At the LAK with a full core hole on r2SCAN geometries level, an O atom (neighbours Ga at 1.88 Å (which has 4 O), In at 2.18 Å (6 O), In at 2.26 Å (5 O), In at 2.29 Å (5 O); 2.72 Å from the defect) at an O vacancy (charge 0; the missing O was bonded to 2 In and 2 Zn; nearest metals Zn at 1.5 Å, Zn at 1.9 Å, In at 1.9 Å, In at 2.4 Å and Ga at 3.5 Å) in non-crystalline InGaZnO4 formed by cooling at 270 kelvin per picosecond (broadening width 1 eV, energies corrected to reproduce the experimental peak in ZnO) (remark: not checked against measurements; a learned potential made the glass) shows a X-ray absorption cross-section σ at O K-edge peak 1 of 2 of 1.02 Mb and an O K-edge absorption cross section at the 2nd of 2 peaks of 1.06 Mb.